Compound, Space group, System, Method, Remark, Result
La5Ir2Sb, "I4/mcm, #140", -, r²SCAN, -, iridium electric field gradient (Vzz) 5.15 ×10²¹ V/m²; (Vxx − Vyy)/Vzz at the Ir site 0.97; magnitude of the Ir quadrupole coupling constant 102 MHz; highest Ir NQR frequency 58.2 MHz
Ba2RhIr, "R3m, #160", -, r²SCAN+rVV10, -, iridium electric field gradient (Vzz) 19.5 ×10²¹ V/m²; (Vxx − Vyy)/Vzz at the Ir site 0.00; magnitude of the Ir quadrupole coupling constant 384 MHz; highest Ir NQR frequency 192 MHz
Ba2(BO3)Br, "P-3m1, #164", "substitutional Pr impurity at the Ba site (Pr(Ba)), site 2d at 1/3 2/3 0.07", r²SCAN with HSE06 band edges, further charges may be stable; 4f levels left out, Ec − ε(+/0) 0.73 eV
Pt2AuIn, "I4/mmm, #139", Au-197 Moessbauer spectrometry, r²SCAN, -, QS(Au) -1.25 mm/s; gold electric field gradient (Vzz) -11.8 ×10²¹ V/m²; (Vxx − Vyy)/Vzz at the Au site 0.00
MgBeSe2, "I-42d, #122", -, r²SCAN, signs depend on the cell's orientation, Pockels tensor component r41 (electronic part) -0.63 pm/V; Pockels tensor component r63 (electronic part) -0.63 pm/V
luzonite-type In3GaAs4, P-43m, In vacancy, HSE, -, ε(3+/+) − Ev 0.07 eV; Ec − ε(3+/+) 0.51 eV; ε(+/0) − Ev 0.58 eV; Ec − ε(+/0) 0.00 eV
MgCrIr4Ga2, P4/mmm, -, r²SCAN + SOC, -, magnetic anisotropy constant K 4.32 MJ/m³; magneto-crystalline anisotropy energy E_MCA 3.0 meV per magnetic atom
La2AgAuSi2, "P-6m2, #187", -, r²SCAN, -, gold electric field gradient (Vzz) 48.4 ×10²¹ V/m²; (Vxx − Vyy)/Vzz at the Au site 0.00; magnitude of the Au quadrupole coupling constant 640 MHz; highest Au NQR frequency 320 MHz
Sc6CrTe2, P-62m, -, r²SCAN, -, mean spins by Hirshfeld partitioning (Cr) 2.99 μB
RbZn(HSeO3)2Cl, P2/c, H vacancy, DD-RSH-CAM, -, ε(+/0) − Ev 1.92 eV; Ec − ε(+/0) 6.12 eV; ε(0/-) − Ev 3.06 eV; Ec − ε(0/-) 4.99 eV
FeNi2Ga3, "P4/mmm, #123", -, r²SCAN + SOC, -, magnetic anisotropy constant K 0.030 MJ/m³; magneto-crystalline anisotropy energy E_MCA 0.014 meV per magnetic atom
Y9Mg5Pt4, P4/mmm, -, r²SCAN, -, platinum electric field gradient (Vzz) -21.1 ×10²¹ V/m²; (Vxx − Vyy)/Vzz at the Pt site 0.05
ZnGa2O4(100) deposited on NdN(100), -, -, r²SCAN+rVV10, -, interface dipole potential 1.68 eV
TiF2, "Pc, #7", -, r²SCAN+U+rVV10, -, Ti–F nearest-neighbor distance 2.09 Å
Co2In2Ga, "Immm, #71", -, r²SCAN + SOC, -, magnetic anisotropy constant K 0.044 MJ/m³; magneto-crystalline anisotropy energy E_MCA 0.011 meV per magnetic atom
Bi4Te3S3, "R3m, #160", p-type transport, r²SCAN + SOC, "The undoped crystal's own electrons and holes change the coefficient by 10 μV/K or more up to 10¹⁹ per cm³ at 300 K, up to 10²⁰ at 600 K and up to 10²⁰ at 900 K, and the second set's often at heavier doping and lower temperature too. Those values, of which some even have their sign reversed, hang on the gap, and on giving electrons and holes the same relaxation time. r2SCAN usually makes a gap too narrow. HSE06 gives these bands a gap of 0.03 eV", Seebeck coefficient S at T = 900 K and doping concentration 1e+18 cm⁻³ -3 uV/K; Seebeck coefficient S at T = 900 K and doping concentration 1e+19 cm⁻³ 7 uV/K; Seebeck coefficient S at T = 900 K and doping concentration 1e+20 cm⁻³ 94 uV/K
LaBiS3, P21/m, -, HSE06 + SOC, -, equilibrium electron-hole pair density of the undoped crystal at 600 K 2.2e+14 cm^-3
Cd5TeSe4, "P3m1, #156", p-type transport, r²SCAN + SOC, "The undoped crystal's own electrons and holes change the coefficient by 10 μV/K or more up to 10¹⁹ per cm³ at 600 K and up to 10¹⁹ at 900 K, and the second set's often at heavier doping and lower temperature too. Those values, of which some even have their sign reversed, hang on the gap, and on giving electrons and holes the same relaxation time. r2SCAN usually makes a gap too narrow. HSE06 gives these bands a gap of 0.58 eV", (PF/τ)_max (300 K) 1.4 ×10¹⁰ W/(m K² s); (PF/τ)_max (600 K) 3.5 ×10¹⁰ W/(m K² s); (PF/τ)_max (900 K) 6.2 ×10¹⁰ W/(m K² s)
BaMo3O10, "P21/c, #14", "substitutional Nb impurity at the Mo site (Nb(Mo)), site 4e at 0.33 0.65 0.63, in the growth that favours it most", r²SCAN with HSE06 band edges, further charges may be stable, E_form at the VBM (q = -1) 3.27 eV
Ni5Ir, "Cm, #8", -, r²SCAN, -, iridium electric field gradient (Vzz) -7.42 ×10²¹ V/m²; (Vxx − Vyy)/Vzz at the Ir site 0.06; magnitude of the Ir quadrupole coupling constant 146 MHz; highest Ir NQR frequency 73.2 MHz
Ag2HgPdCl6, "P-1, #2", -, r²SCAN+rVV10, -, mercury electric field gradient (Vzz) -46.7 ×10²¹ V/m²; (Vxx − Vyy)/Vzz at the Hg site 0.44; magnitude of the Hg quadrupole coupling constant 437 MHz; highest Hg NQR frequency 225 MHz
AgIrVO6, "P-31c, #163", Ir-193 Moessbauer spectrometry, r²SCAN, -, QS(Ir) 1.30 mm/s; iridium electric field gradient (Vzz) 8.43 ×10²¹ V/m²; (Vxx − Vyy)/Vzz at the Ir site 0.04
Ba5Sr2, "C2/m, #12", -, r²SCAN, -, magnetic moment per atom 0.00 Bohr magnetons per atom
VPd2Pt, "P21/m, #11", -, r²SCAN + SOC, -, magnetic anisotropy constant K 0.92 MJ/m³; magneto-crystalline anisotropy energy E_MCA 0.34 meV per magnetic atom